Computed values

compound  method  remark  excess energy of Ge on a substitutional site over the most favorable Ge configuration there [eV]  ΔE(Ge_Cu–V_Cu) vs. the lowest-energy Ge configuration there [eV]  energy of interstitial or interstitialcy Ge above the most favourable Ge configuration there [eV]
Ge diffusion along the Σ9 (221)[1-10] symmetric tilt grain boundary in fcc Cu  PBEsol  the same calculation in r2SCAN missed its lab check  0.00  0.57  0.97